La on Zr's site in a stack of monoclinic ZrO$_{2}$(010) between TiN(001) electrodes with 5.5 more O per nm², in m-ZrO$_{2}$, 5.9 Å from the outermost atomic plane of the electrode at interface 1, coordinated by 7 O, 9.2×10¹³ cm⁻² | LAK (remark: one site in one model) | equilibrium defect charge state at the electrode's Fermi level: -1 e | Bader electrons gained by the electrode from the defect: -0.30 | QTAIM atomic charge of La: 2.17 e
V_O in TiN(001)/m-HfO$_{2}$(010)/TiN(001) with 3.7×10¹⁴ cm⁻² extra O, in m-HfO$_{2}$, 9.6 Å from the outermost atomic plane of the electrode at interface 2, coordinated by 4 Hf, 9.4×10¹³ cm⁻² | LAK (remark: one site in one model; another charge is nearly as low) | equilibrium defect charge state at the electrode's Fermi level: 0.00 e | Bader electrons gained by the electrode from the defect: -0.01